formula & space group & system & functional & remark & result \\
\hline
Al1 Ti1 V2 & #216 & - & DFT (r2SCAN) & - & density 4.83 g/cm³; energy above competing phases 35 meV/atom; cohesive energy 4.65 eV/atom; states at Fermi level 0.83 per eV per atom \\
Fe2 Ni1 O6 Si1 & #2 & - & r2SCAN+U & - & largest atomic moment 3.90 μB; magnetisation 0.00 T; lead of parallel spins over the best other order -137 meV per magnetic atom \\
Mn1 Te2 & #164 & - & r2SCAN with spin-orbit coupling in second variation & - & orbital moment of the most magnetic atom in r2SCAN 0.053 μB \\
Ag2 Cu1 O4 Se1 & #11 & - & r2SCAN+rVV10 & - & largest atomic moment 0.58 μB; magnetisation 0.00 T; lead of parallel spins over the best other order -5 meV per magnetic atom \\
B2 Co4 Ir1 W1 & #11 & - & DFT (r2SCAN) & - & computed band gap 0.00 eV \\
Co3 Cu2 O5 & #156 & - & DFT (r2SCAN) & - & density 6.34 g/cm³; energy above competing phases 67 meV/atom; cohesive energy 4.69 eV/atom \\
Ge1 Ni3 O5 & #166 & - & r2SCAN+U & the magnetic order is undecided & largest atomic moment 1.71 μB; magnetisation 0.07 T; lead of parallel spins over the best other order -50 meV per magnetic atom \\
Mg2Cd3Ge5P10 & I-4 & - & hybrid DFT (HSE06) & - & volume 22.3 Å³/atom \\
Ba1 Si2 Sr3 & #31 & - & SCAN & - & volume 34.2 Å³/atom \\
LiCd2GaTe4 & I-42m & - & r2SCAN+rVV10 & - & density 5.26 g/cm³; energy above competing phases 2 meV/atom; cohesive energy 2.78 eV/atom \\
Lu2NiO5 & P42/mbc & - & r2SCAN+U & - & volume 12.0 Å³/atom \\
BaGe2NbN5 & P212121 & - & r2SCAN+rVV10 & - & formation energy -0.76 eV/atom \\
C2 Ge1 Hf3 & #166 & (10$\bar{1}$1)-oriented surface & DFT (r2SCAN) & - & surface energy 2.23 J/m2 \\
Mg11 O16 Ti4 & #5 & - & r2SCAN+U & - & magnetic moment 0.00 μB/atom \\
Nb1 O4 Zr1 & #113 & - & DFT (r2SCAN) & - & computed band gap 0.80 eV \\
Mo1 N6 Zr3 & #36 & - & DFT (r2SCAN) & - & computed band gap 1.85 eV \\
Ga2 S4 Zn1 & #74 & - & DFT (r2SCAN) & - & magnetic moment 0.00 μB/atom \\
As1 Co1 Ni1 & #63 & - & DFT (r2SCAN) & - & density 8.76 g/cm³; cohesive energy 4.10 eV/atom; states at Fermi level 0.469 per eV per atom \\
SrSiF$_{6}$·2H$_{2}$O & #12 & - & G0W0 with the Bethe-Salpeter equation (from r2SCAN) & estimated for the indirect exciton, with the direct one at 9.08 eV & computed optical gap by G0W0 and the Bethe-Salpeter equation 8.97 eV \\
CaCuO2 & P4/mmm & - & r2SCAN+U & - & formation energy -2.05 eV/atom \\
Si1 Ti2 Zr1 & #63 & - & DFT (r2SCAN) & - & volume 17.8 Å³/atom \\
Fe3 O6 Ti1 & #8 & - & r2SCAN+U, by a search for non-collinear orders & - & net moment with spins free to turn 0.49 μB per formula unit \\
Cu2IrO5 & C2/c & - & DFT (r2SCAN) & - & formation energy -0.72 eV/atom \\
MgSO3·5H2O & P1 & - & DFT (r2SCAN) & - & magnetic moment 0.00 μB/atom \\
Ca2PdZrO6 & P21/c & - & DFT (r2SCAN) & - & density 5.10 g/cm³; energy above competing phases 27 meV/atom; cohesive energy 5.72 eV/atom \\
Ca2MgCdAs2I2 & P3m1 & - & hybrid DFT (HSE06) & - & formation energy -1.23 eV/atom \\
Al1 Ge1 O6 Ta1 & #13 & - & r2SCAN+U & - & density 6.78 g/cm³ \\
O4 Zn5 & #82 & - & r2SCAN+rVV10 & - & magnetic moment 0.00 μB/atom \\
Be1 Mo1 N4 W1 Zn1 & #156 & - & DFT (r2SCAN) & - & formation energy -0.66 eV/atom \\
Ba1 Li2 Te2 & #62 & - & r2SCAN+rVV10 & - & volume 29.0 Å³/atom \\
Be8 Fe4 Ti1 & #139 & - & DFT (r2SCAN) & - & computed band gap 0.00 eV \\
N1 Sb1 Sc1 & #51 & - & r2SCAN+rVV10 & - & magnetic moment 0.00 μB/atom \\